Computed values

Compound	Case	Method	Remark	Result
dissociation of adsorbed CH₃CH₂O into adsorbed CH₃CHO and H on W(110)	-	harmonic transition-state theory on RPBE//rev-vdW-DF2	-	log10 of the forward rate constant in s⁻¹ (200 °C) 4.6; log10 of the forward rate constant in s⁻¹ (300 °C) 6.0; log10 of the forward rate constant in s⁻¹ (400 °C) 7.0; log10 of the backward rate constant in s⁻¹ (300 °C, per site at unit coverages) 3.2
amorphous InGaZnO₄ with a low mass density of 5.53 g cm⁻³	In atom (neighbours O at 2.07, 2.14, 2.32 and 2.52 Å; H at 1.69 Å; nearest metal Zn at 3.17 Å; 1.69 Å from the defect) at an O vacancy holding two H (charge 0; as two H on metals; the missing O was bonded to 2 In and 2 Zn; nearest metals In at 2.0 Å, Zn at 2.2 Å, In at 2.3 Å, Zn at 2.5 Å and Zn at 3.5 Å)	r²SCAN ΔSCF	not checked against measurements; a learned potential made the glass	core-level In 3d binding-energy shift (relative to its element's mean in the defect-free film) -0.02 eV